Compound; Space group; Theory; Remark; Mixing energy relative to MgZnO₂ and MgNiO₂ in the P3m1 structure [meV per atom]
hexagonal Mg₄ZnNi₃O₈; P6̄m2, #187; DFT (r2SCAN); doubtful: the cell and its end members may not have kept one structure; -37.61